According to DFT-r2SCAN, Ca2PtO4 (space group Pbca) has a D_calc of 6.35 g/cm^3, an E_compound − E_competing phases of 36 meV/atom and a cohesion energy of 5.21 eV per atom.

According to DFT-r2SCAN, LiAgB2S4 (space group I-4) has a volume per atom of 16 Å3/atom.

At the DFT-r2SCAN level, Pb3Bi2Te6 (space group P3112) shows an ion-clamped dielectric constant of 26.51.

At the an optimally tuned hybrid (PBE-based, with a spin-orbit correction) level, Zn2BeTe3 (space group Cmc21) shows a calculated band gap indirectness (E_dir − Eg) from the optimally tuned hybrid of 0.00 eV.

At the DFT-r2SCAN level, Ru3OsGa4Al4 (space group P4mm) shows a D_calc of 8.79 g/cm^3, an E_compound − E_competing phases of 59 meV/atom, a cohesion energy of 4.91 eV per atom and a DOS(EF) of 0.04 per eV per atom.

According to DFT-r2SCAN, CoRu3Sb9Te3 (space group R3) (temperature: 300, grain: 50) has a lattice contribution to the thermal conductivity at 300 K, maximized over direction (Boltzmann equation, r2SCAN functional) of 11.43 W/m-K, a r2SCAN-BTE orientationally averaged lattice thermal conductivity at 300 K in the isotopically pure limit of 11.21 W/m-K, a four-phonon (4ph) share of scattering among the phonons responsible for heat transport at 300 K from the Peierls–Boltzmann equation in r2SCAN of 2.9 %, a phonon mean free path at 50% cumulative lattice thermal conductivity at 300 K (BTE, r2SCAN) of 191.5 nm, a lattice thermal conductivity along the a axis at 300 K from the Boltzmann transport equation with r2SCAN of 10.76 W/m-K and a b-axis κl at T = 300 K obtained by solving the BTE with the r²SCAN functional of 10.76 W/m-K.

At the DFT-PBEsol level, Sc7Ti4N12(2-21) (space group P-1) shows a surface formation energy of 1.3 J m⁻².

According to DFT-HSE06, NiAs-type magnesium sulphide has a magnetic moment per atom of 0.0 μB per atom.